DFT results

CaZrCo4Si4 in C2/m, neutral Si-on-Co antisite (site 1 of 2), 30-atom cell, from the pure elements; r²SCAN (remark: doubtful: it includes the strain energy of another functional's geometry); formation energy: 1.3 eV
IrLi2O6Os in R-3, No. 148, neutral missing iridium atom, 40-atom cell, from the pure elements; PBE (remark: doubtful); formation energy: 1.7 eV
C6Si5Ti in P3m1, No. 156, neutral missing silicon atom (site 2 of 5), 48-atom cell, from the pure elements; LDA (remark: doubtful: it includes the strain energy of another functional's geometry); formation energy: 7.0 eV
wurtzite gallium arsenide in P63mc, No. 186, neutral missing arsenic atom, 36-atom cell, As-rich; PBE (remark: doubtful: it includes the strain energy of another functional's geometry); formation energy: 2.7 eV
Cu2SSe in P3m1, No. 156, neutral missing selenium atom (site 3 of 3), 36-atom cell, from the pure elements; PBE; formation energy: 2.1 eV
TaCu in R-3m, neutral Ta vacancy, 32-atom cell, Cu-rich; PBE; formation energy: 2.2 eV
BaPPt in P213, No. 198, neutral carbon in an interstitial position, 24-atom cell, from the pure elements; PBE; formation energy: 2.6 eV
LiNaNbO6Ta in R3, No. 146, neutral missing sodium atom, 40-atom cell, from the pure elements; LDA (remark: doubtful: it includes the strain energy of another functional's geometry); formation energy: 5.0 eV
GeSi9 in Cm, No. 8, neutral germanium on the silicon site (site 2 of 9), 30-atom cell, Ge-rich; r²SCAN; formation energy: 0.0 eV
Pt3SSe7Sn in Pm, No. 6, neutral missing platinum atom (next to 2 S and 4 Se), 24-atom cell, from the pure elements; r²SCAN (remark: doubtful: it includes the strain energy of another functional's geometry); formation energy: 3.3 eV
MgO3Zn2 in P3m1, No. 156, neutral missing magnesium atom (site 2 of 2), 36-atom cell, from the pure elements; LDA (remark: doubtful: it includes the strain energy of another functional's geometry); formation energy: 9.2 eV
Au5Cd8 in I-43m, No. 217, neutral missing cadmium atom (11-fold site), 26-atom cell, Cd-rich; r2SCAN+D3(BJ) (remark: doubtful); formation energy: 0.4 eV
WMoSe4 in P-6m2, neutral H interstitial, 24-atom cell, from the pure elements; SevenNet-0 (machine-learned potential) (remark: doubtful: it includes the strain energy of another functional's geometry); formation energy: 1.2 eV
AlAsInP in Pmm2, No. 25, neutral missing indium atom, 32-atom cell, from the pure elements; SevenNet-l3i5+D3(BJ) (machine-learned potential); formation energy: 2.5 eV
InGa3S4 in P3m1, neutral Ga vacancy (site 1 of 3), 32-atom cell, from the pure elements; PBE+rVV10L (remark: doubtful: it includes the strain energy of another functional's geometry); formation energy: 3.2 eV
BeBr2 in Ibam, neutral Be vacancy, 30-atom cell, Br-rich; rev-vdW-DF2; formation energy: 0.8 eV
Al8MoTi3 in Imm2, No. 44, neutral missing aluminum atom (site 7 of 8), 24-atom cell, from the pure elements; PBEsol; formation energy: 1.7 eV
GeSb2Se2Te2 in R3m, No. 160, neutral missing tellurium atom (next to 3 Ge and 3 Sb), 28-atom cell, from the pure elements; MACE-MPA-0 (machine-learned potential) (remark: doubtful: it includes the strain energy of another functional's geometry); formation energy: 1.1 eV
S3SeSnTi in P3m1, No. 156, neutral missing sulfur atom (site 1 of 3), under +1.6% of biaxial strain in the (0001) plane, 24-atom cell, from the pure elements; LDA (remark: doubtful: it includes the strain energy of another functional's geometry); formation energy: 1.9 eV
Pt2Al3 in P-3m1, neutral Pt vacancy, 30-atom cell, Al-rich; PET-OMat-S (machine-learned potential); formation energy: 0.6 eV
CuGaO8W2 in P2, No. 3, neutral missing oxygen atom (site 2 of 4), 24-atom cell, from the pure elements; PBEsol; formation energy: 4.7 eV
zircon-type BNbO4, neutral missing boron atom, 36-atom cell, from the pure elements; PBEsol (remark: doubtful: it includes the strain energy of another functional's geometry); formation energy: 11.1 eV
MoTe2 (molybdenum ditelluride), neutral missing tellurium atom in a sheet, 36-atom cell, Mo-rich; PBEsol; formation energy: 2.1 eV
CoFe2Ni5 in Pmmm, No. 47, neutral missing nickel atom (site 4 of 4), 32-atom cell, from the pure elements; PBE; formation energy: 1.9 eV
AsGa2P in Pm, No. 6, neutral missing phosphorus atom (site 2 of 3), 24-atom cell, from the pure elements; PBEsol; formation energy: 3.1 eV
AgAlTe2 (silver aluminum telluride) in R-3m, No. 166, neutral lithium in an interstitial position, 28-atom cell, from the pure elements; PET-OMat-S (machine-learned potential); formation energy: -0.8 eV
α-CTa2 in P-3m1, neutral Ta vacancy, 27-atom cell, C-rich; WC (remark: doubtful: it includes the strain energy of another functional's geometry); formation energy: 4.6 eV
BCaPt6Zr in P4mm, No. 99, neutral missing calcium atom, 36-atom cell, from the pure elements; PET-MAD-S 1.6 (machine-learned potential); formation energy: 4.0 eV
cubic Laves phase yttrium dialuminide, neutral yttrium on the aluminum site, 24-atom cell, Al-rich; WC (remark: doubtful: it includes the strain energy of another functional's geometry); formation energy: 3.4 eV
SnGe2N4 in Imma, neutral N vacancy (next to 3 Ge and 1 Sn), 28-atom cell, from the pure elements; LDA (remark: doubtful: it includes the strain energy of another functional's geometry); formation energy: 2.1 eV
AgAuF4 in I4/mcm, neutral Ag-on-Au antisite, 24-atom cell, from the pure elements; r²SCAN (remark: doubtful); formation energy: -0.2 eV
chalcopyrite magnesium silicon nitride, neutral missing magnesium atom, 32-atom cell, from the pure elements; PBEsol; formation energy: 5.9 eV